DFT results

According to LC-ωPBE-D3(BJ)/SMD//B3LYP-D4, the aqueous reaction HCl + Si(NH2)4 → NH3 + SiCl(NH2)3 (undissociated molecules at 1 mol/L in pure water, no explicit solvent) (remark: checked against only a few measurements) has a Gibbs free energy of reaction at 25 °C of -56.0 kJ mol⁻¹. According to DLPNO-CCSD(T)/CBS//B3LYP-D4 plus ωB97M-V/SMD solvation, the conversion of H₃PO₄ and GeCl(OH)₂(OGeH₃) to P(O)(OH)₂(OGeCl(OH)₂) and GeH₃(OH) in aqueous medium (1 mol dm⁻³ in pure water, undissociated forms, no explicit solvent) (remark: checked against only a few measurements) has a Gibbs free energy of reaction at 25 °C of 10.8 kJ mol⁻¹. At the DLPNO-CCSD(T)/CBS//B3LYP-D4 plus ωB97M-V/SMD solvation level, the formation of NH₃ and ZrCl(OH)₃ from HCl and Zr(OH)₃(NH₂) in aqueous solution (1 mol dm⁻³ in pure water, undissociated forms, no explicit solvent) (remark: checked against only a few measurements) shows a Gibbs free energy of reaction at 25 °C of -89.4 kJ mol⁻¹. According to PBE0-D3(BJ)/SMD//B3LYP-D4, the formation of NH₃ and Si(OOH)(NHSiH₃)₃ from Si(NH₂)(NHSiH₃)₃ and H₂O₂ in aqueous solution (1 mol dm⁻³ in pure water, undissociated forms, no explicit solvent) (remark: checked against only a few measurements) has a Gibbs free energy of reaction at 25 °C of -29.2 kJ mol⁻¹.